Calculated properties

When BF3 on fluorinated r-SnO2(110) with terminal and bridging F densities of 4.7 and 4.7 nm⁻² (non-dissociative adsorption, θ = 0.78 nm⁻²) is calculated with RPBE-D3//r2SCAN+rVV10 (remark: not checked against measurements; depends on the slab's thickness), the adsorption energy E_ads (negative = exothermic) is -0.18 eV.

We ran rev-vdW-DF2 on the reaction RuF5* → RuF4* + F* on Ru(0001) precovered with 15.7 Zn per nm² (1.02 nm² cell) and found that its length of the breaking Ru-F bond in the transition state is 1.99 Å, its modulus of the imaginary harmonic frequency of the transition structure on a rigid slab is 36 cm⁻¹, its net charge on the adsorbate at the saddle point (Bader partitioning) is -1.86 e and its ZPE difference between transition state and initial state is 0.02 eV.

We ran PBEsol on r2SCAN geometries on yttrium diffusion by exchange with a vacancy in TiRu (Pm-3m, No. 221) (substitutional on the Ti site, paired with V_Ti) (remark: not checked against measurements; an upper bound; activation energies built on it missed their lab check) and found that its migration energy for three-dimensional diffusion is 2.64 eV and its maximum saddle-point energy of the dopant-moving jumps, with the lowest dopant–vacancy pair as zero is 1.71 eV.

When AlCu (C2/m, No. 12) (stoichiometric compound, cell setting with β = 125°) is calculated with r2SCAN + transition-state theory with r2SCAN vibrations (remark: this method missed its lab check on diffusion in compounds; leaves out a mechanism that could be faster; a lower path may exist), the Arrhenius pre-exponential term for net Al transport diffusivity along [001], not tracer diffusivity is 0.5 cm²/s and the activation volume of the non-tracer, net-transport diffusivity of Al in the [001] direction is 0.56 atomic volumes.

When thermal ALD of Pt on Pt(111) from Pt(CH3)3Cp, then O2, then H2 (doses: 10 Pa for 2 s then 100 Pa for 10 s then 100 Pa for 10 s, with 5 s purges) is calculated with a mean-field microkinetic model on rev-vdW-DF2 (worse than guessing on published processes) (remark: this model missed its lab check; the precursor already loosens a ligand as it lands; the model has no sink for the precursor's carbon, so any that stays limits growth; no growth of Pt; that may be false, as this functional puts deposition too far uphill), the net growth per cycle of platinum at a deposition temperature of 100 °C is 0.00 atoms/nm².

When Cl_1 on Mo(100) is calculated with RPBE (remark: not checked against measurements), the adsorption energy relative to the free atom (negative = bound) is -4.204 eV.

We ran ωB97X-D3(BJ) on the transition state of the gas-phase ligand exchange SiH2(CH3)2 + BH3 → SiH3CH3 + BH2CH3 (singlet path) and found that its incipient B–C bond distance is 1.87 Å and its Mayer bond order (MBO) of the B–C bond being formed is 0.51.

When the gas-phase insertion Ti(CH3)Cl3 + SiF2 → Ti(SiClF2)(CH3)Cl2 is calculated with ωB97X-D3(BJ), the Ti–Cl distance in the product (broken bond) is 3.74 Å, the residual Ti···Cl Mayer bond order in the product after cleavage of that bond is 0.06, the Ti-Si distance in the product (new bond) is 2.48 Å, the MBO(Ti–Si) for the new bond in the product is 0.91, the Si-Cl distance in the product (new bond) is 2.04 Å and the MBO(Si–Cl) for the new bond in the product is 1.19.

We ran r2SCAN on HSE06 geometries on the (Cd_Ga + Mn_Ga) complex in GaN (charge -1, spin 2, about Cs symmetry, nucleus: Mn with 4 N at 1.87 to 2.01 Å, part of the defect and with the most spin) and found that its spin-up minus spin-down electron count in the atom's Voronoi cell is 3.711 electrons.

When the third transition state in the aqueous cleavage of the Ti-N bond of Ti(OH)3-NHTi(OH)3 (a cluster model of the oxidised surface of a nitride of Ti) by HO2⁻ (keeping its O-O bond) (3 further explicit waters, etchant at 1 mol/L, a path on which the metal first binds the new group; at this point: H transfer) is calculated with B3LYP-D4/C-PCM, the Ti-N bond distance (bond to the leaving group) is 2.171 Å and the magnitude of the imaginary vibrational frequency is 683 cm⁻¹.

When the band of the N-C stretch of CH2 bonded to C and N (mixed with the C-C stretch of CH3 bonded to C; the lower in wavenumber of 2 such; 2 modes per cell) at the reacting site after the step Hf(NEtMe)4 → Hf(NEtMe)3* + NEtMe* on bare p(2x2) Si(100) slab with buckled Si–Si dimers (A_cell = 1.2 nm²) is calculated with rev-vdW-DF2 (remark: not checked against measurements; the product may have lower forms), the IR intensity per cell with the field normal to the surface is 5.0 km/mol.

We ran r²SCAN on an O atom (bonded to 3 In and 1 Zn; 3.48 Å from the defect) at an O vacancy holding one H (charge -1; as H on metal; the missing O was bonded to 1 Ga and 3 Zn; nearest metals Zn at 1.6 Å, Zn at 1.8 Å, Ga at 1.9 Å, Zn at 2.0 Å and In at 3.4 Å) in InGaZnO4 in the amorphous phase (remark: not checked against measurements; a learned potential made the glass; metals trap two of the electrons, and in HSE06 such forms are almost never as stable as charge +1; without the cell's charged background, about 0.2 eV higher per unit of positive charge; with the core hole its sign may differ) and found that its initial-state O 1s binding energy relative to the average for oxygen in the defect-free film is -0.06 eV and its initial-state O 1s core-level binding energy shift relative to the same atom in the defect-free structure is -0.09 eV.

When the surface reaction MoCl4* + Si* → MoCl3* + SiCl* on the Si-terminated Mo5Si3(110) surface is calculated with optB88-vdW//rev-vdW-DF2 (remark: the same calculation in rev-vdW-DF2 missed its lab check; a bond is so stretched that an adsorbate may be little more than its pieces; the barrier may be far too high, as the path may not begin at the reactant's lowest pose; the path may not begin at the reactant's pose), the activation energy Ea (reference: reactants adsorbed separately) is 0.62 eV.

We ran HSE06 on r2SCAN geometries on an In atom (bonded to 4 O and 1 H; to 5 O without the defect; 2.26 Å from the defect) at an O vacancy holding one H (charge +1; as H on metal; the missing O was bonded to 1 In and 3 Ga; nearest metals Ga at 1.9 Å, Ga at 1.9 Å, Ga at 2.2 Å, In at 2.3 Å and Ga at 3.4 Å) in amorphous In-Ga-O with In:Ga = 1:2 (remark: such values missed their lab check, which had only other elements; a learned potential made the glass) and found that its ¹¹⁵In quadrupolar coupling constant C_Q is 130 MHz.

We ran RPBE//rev-vdW-DF2 on the reaction Sc(N(CH3)2)3* → Sc(CH3NCH2)(N(CH3)2)2* + H* on Sc/Si-terminated ScSi(010) (axes c < a < b) (remark: the barrier may be too low, as DFT didn't follow the whole path) and found that its barrier height from the adsorbed reactant to the transition state is 0.88 eV and its energy of the activated complex relative to the reactant in the gas phase is -0.82 eV.

When a Pt_Ga center in GaP (charge +1, spin 1, about Cs symmetry, nucleus: Ga with 4 P at 2.35 to 2.38 Å, 3.9 Å from the atom with the most spin) is calculated with PBEsol on HSE06 geometries (remark: the ground state is unsure), the spin-up minus spin-down electron count in the atom's Voronoi cell is 0.027 electrons.